Calculated properties

## hydrogenated amorphous silicon (a-Si:H) containing 10% hydrogen (H$_{12}$Si$_{108}$ supercell), reaction Si-H + HCl → Si-Cl + H2 of one molecule with one Si-H bond, a single Si–H bond, 1.5 Å, chosen for a low product, whose attacked Si has 1 H and 3 Si nearest neighbours and whose leaving H has 1 Si
transition-state theory on r2SCAN+rVV10 results
remark: not checked against measurements; a learned potential made the glass; may be several orders of magnitude too high; no tunnelling or back reaction
log10 rate coefficient (s⁻¹, molecule already at the bond, 25 °C): -1.1

## the gas-phase ligand exchange Hf(CH3)2F2 + Al(CH3)3 → Hf(CH3)3F + Al(CH3)2F
collision-limit rate theory on r2SCAN-D4//ωB97X-D3(BJ) results
remark: not checked against measurements; no saddle was found, and the real rate may be far lower
upper bound on log10(k$_∞$/cm³ molecule⁻¹ s⁻¹) at 100 °C: -13.5
upper bound on log10(k$_∞$/cm³ molecule⁻¹ s⁻¹) at 200 °C: -12.4
upper bound on log10(k$_∞$/cm³ molecule⁻¹ s⁻¹) at 300 °C: -11.7
upper bound on log10(k$_∞$/cm³ molecule⁻¹ s⁻¹) at 400 °C: -11.1